In the lab, Li2SnSe3 (monoclinic) shows a density of 4.078 g/cm³ (single crystal, calculated from X-ray cell). With r2SCAN+rVV10, we obtain for monoclinic Li2SnSe3 (Cc, monoclinic) a ρ of 4.05 g cm⁻³, an energy relative to the most stable decomposition products of -7 meV/atom and an energy of cohesion of 3.42 eV per atom.
With DFT-r2SCAN, we obtain for orthorhombic CaSbO2I (Cmmm, orthorhombic) a ρ of 5.15 g cm⁻³, an energy relative to the most stable decomposition products of 17 meV/atom and an energy of cohesion of 4.32 eV per atom.
Calculations on hexagonal LaPt2 (P63/mmc, hexagonal) with DFT-r2SCAN yield a ρ of 14.55 g cm⁻³, an energy relative to the most stable decomposition products of 83 meV/atom, an energy of cohesion of 6.18 eV per atom and a N(EF) of 0.59 per eV per atom.
With DFT-r2SCAN, we obtain for Be71Cd (P-62m) a ρ of 2.13 g cm⁻³, an energy of cohesion of 3.72 eV per atom and a N(EF) of 0.061 per eV per atom.